Computed values

Within HSE06 hybrid DFT, interstitial C near the interface of nitrided SiO2 on 4H-SiC(11-20) (0.9 Å into the amorphous SiO2 from interface 2, bonded to 1 N at charge +2, bonded to 1 H + 1 O + 2 Si at charge -2) (remark: one site in one model; one charge is only metastable; includes a wider rearrangement of the stack; the defect moves or rebonds away from this site; this method missed its lab check) is found to have a transition level above valence band of 4H-SiC (-1/-2) of 3.63 eV, a transition level below conduction band of 4H-SiC (-1/-2) of -0.49 eV, a transition level above valence band of amorphous SiO2 (-1/-2) of 6.22 eV and a transition level below conduction band of amorphous SiO2 (-1/-2) of 1.25 eV.